First-principles data

1. beta-Zn2V2O7 (C2/m), -3% biaxial strain in the (001) plane: DFT (PBEsol) (remark: doubtful: it relaxed to a cell whose proportions differ from the given one's by over 8%) conduction-band effective mass 1.30 m0